DFT results

crystal & case & method & remark & ⁶⁷Zn quadrupole coupling constant (C_Q) [MHz] \\
\hline
am-InGaZnO4 & Zn atom (bonded to 4 O; to 5 O without the defect; 3.46 Å from the defect) at an O vacancy (charge +2; the missing O was bonded to 2 In and 1 Zn; nearest metals In at 2.0 Å, In at 2.1 Å, Zn at 2.8 Å, Zn at 3.5 Å and Ga at 3.6 Å) & HSE06 on r2SCAN geometries & such values missed their lab check; a learned potential made the glass; includes a lasting rearrangement of the glass & -27.9 \\